Computed values

Q: What does r2SCAN give for Cd6TeS4Se (#8)?
A: The minimum optical phonon frequency ω_min at the Γ point (imaginary modes negative) is 37.32 cm-1, the mean electronic dielectric constant ε_∞ is 5.947 and the isotropically averaged refractive index n(λ → ∞) is 2.439.

Q: What does HSE06 give for Sr2TiSnO6 (#87) (remark: doubtful: it includes the strain energy of another functional's geometry)?
A: The mixing energy relative to SrTiO3 and SrSnO3 in the I4/mcm structure is 4.542 meV atom⁻¹.

Q: What does rev-vdW-DF2 give for RuB (#187) (+2.4% biaxial strain in the (11-20) plane)?
A: The minimum optical phonon frequency ω_min at the Γ point (imaginary modes negative) is 483.3 cm-1.

Q: What does SCAN give for CdTlSbTe (#160) (remark: doubtful: it includes the strain energy of another functional's geometry)?
A: The formation enthalpy is -0.17 eV atom⁻¹.

Task: estimate the HSE06 result for Ti6Se5O (P-62m).
Answer: density of states within about 0.4 eV of the Fermi energy 0.140 states/eV per atom, arithmetic mean of the Voigt and Reuss shear moduli 86.80 GPa, VRH-averaged elastic modulus E 216.1 GPa, maximum zone-centre phonon frequency ω_max of the modelled cell 371.6 cm-1, ν (Hill average) 0.245 and longitudinal wave speed c_L in a polycrystal 6.437 km s⁻¹

Q: What does PBEsol give for Al2Si2O7 (#12)?
A: The formation enthalpy is -2.94 eV atom⁻¹.
When Al2Si2O7 (phase not stated) is measured, the formation enthalpy is -767.5 kcal/mol (298 K).

Task: estimate the HSE06 result for ordered PbCdS1.5Te0.5 (#8) (+0.8% uniaxial strain along [010]).
Answer: theoretical min. direct gap 1.766 eV, strain energy 0.391 meV atom⁻¹ and uniaxial stress (+ tensile, − compressive) 0.591 GPa

Task: estimate the PET-OMat-S (machine-learned potential) result for Ti2Mo2N3 (I4/mmm).
Answer: arithmetic mean of the Voigt and Reuss shear moduli 158.1 GPa, VRH-averaged elastic modulus E 397.1 GPa, single-crystal elastic constant C11 554.4 GPa, single-crystal elastic constant C12 105.0 GPa, single-crystal elastic constant C13 137.3 GPa and single-crystal elastic constant C33 571.1 GPa

Task: estimate the r2SCAN+D3(BJ)-ATM result for Li2YSbSe4 (P2/m) (remark: doubtful).
Answer: electron effective mass m* 0.34 m0

Task: estimate the HSE06 result for Nb2TaRh (P4/mmm).
Answer: minimum optical phonon frequency ω_min at the Γ point (imaginary modes negative) 109.9 cm-1

Q: What does WC give for CaGe2Si2 (P63/mmc) (remark: doubtful)?
A: The density of states within about 0.2 eV of the Fermi energy is 0.299 states/eV per atom.

Task: estimate the r2SCAN result for FrZnI3 (#194).
Answer: formation enthalpy -1.20 eV atom⁻¹

Q: What does r2SCAN give for MgWRh2 (#123)?
A: The ⟨ρλ⟩ (orientational average) is 7.820 10⁻¹⁶ Ω m², the basal-plane ρλ is 8.191 10⁻¹⁶ Ω m², the ρ_0 × λ (∥ c) is 7.172 10⁻¹⁶ Ω m², the ν (Hill average) is 0.266, the longitudinal wave speed c_L in a polycrystal is 5.180 km s⁻¹ and the transverse sound velocity v_t of the polycrystalline aggregate is 2.927 km s⁻¹.

Q: What does PBEsol give for ordered YAgSe0.5S1.5 (#8)?
A: The electron effective mass m* is 1.03 m0.

Task: estimate the PBEsol result for Sr2Cu (#58).
Answer: theoretical band gap E_g 0.00 eV

Task: estimate the HSE06 result for ordered Ba1.5Sr0.5HfSe0.5S3.5 (#1) (remark: doubtful: it includes the strain energy of another functional's geometry).
Answer: mixing energy relative to Ba3SrHf2S8 and Ba3SrHf2Se8 in the C2 structure 7.676 meV atom⁻¹

Task: estimate the PBEsol result for BaCa3Al8 (P3m1).
Answer: minimum optical phonon frequency ω_min at the Γ point (imaginary modes negative) 97.25 cm-1, phonon resistivity ρ_ph perpendicular to c at T = 300 K 25.79 micro-ohm cm, e-ph resistivity at 300 K (I ∥ c) 44.68 micro-ohm cm, λ_ep 0.433 and electron mean free path (EMFP) at 300 K 6.076 nm

Q: What does LDA give for PdAgN2 (#194)?
A: The density of states within about 0.2 eV of the Fermi energy is 0.782 states/eV per atom.

Q: What does HISS+SOC give for La3Y3Zn3AlGa2 (Imm2)?
A: The atomic volume is 25.2 Å^3/atom.

Q: What does r2SCAN give for SrCaIr4Ge4 (Cmmm) (+1% biaxial strain in the (001) plane)?
A: The density of states within about 0.2 eV of the Fermi energy is 0.252 states/eV per atom, the strain energy is 2.814 meV atom⁻¹ and the direction-averaged in-plane stress σ_ip (positive for tension) is 2.384 GPa.

Q: What does TM give for Mg6In2N (#123) (remark: doubtful: the average over energy may be far from the value at the Fermi level itself, and can even change the other way)?
A: The density of states within about 0.2 eV of the Fermi energy is 0.321 states/eV per atom.

Q: What does PBEsol give for Ir3Co (#221) (on the lattice of Ir3Rh) (remark: without LO-TO splitting)?
A: The highest-frequency Γ mode without LO–TO splitting is 173 cm-1.

Task: estimate the LDA result for ordered CdS0.75Te0.25 (#38).
Answer: minimum optical phonon frequency ω_min at the Γ point (imaginary modes negative) 27.26 cm-1

Task: estimate the PBEsol result for V2WTi2 (#166).
Answer: incompressibility 183 GPa